First-principles data

We ran DFT-r2SCAN on CaHfIr₂Al intermetallic (I4̄m2) and found that its states at the Fermi level per eV per atom of its element (Ca 3d) is 0.22, its states at the Fermi level per eV per atom of its element (Hf 5d) is 0.57, its states at the Fermi level per eV per atom of its element (Ir 5d) is 0.30 and its states at the Fermi level per eV per atom of its element (Al 3p) is 0.26. When cesium platinum tungsten oxide (CsPtWO₆) (Imma) is calculated with DFT-r2SCAN, the mean Bader charge (Cs) is 0.92 e, the mean Bader charge (Pt) is 1.94 e, the mean Bader charge (W) is 3.17 e and the mean Bader charge (O) is -1.00 e. When Rb₂W₃O₉(TeO₃) (P31c) is calculated with DFT-r2SCAN, the bulk over shear modulus is 2.13, the longitudinal sound speed is 3.91 km/s, the transverse sound speed is 2.10 km/s, the mean sound speed is 2.35 km/s, the Debye temperature is 279 K and the minimum lattice thermal conductivity is 0.72 W/(m K). We ran DFT-r2SCAN on YMg₁₁Pt intermetallic (C2/m) and found that its states at Fermi level with spin-orbit coupling is 0.49 per eV per atom and its cohesive energy with spin-orbit coupling is 2.35 eV/atom.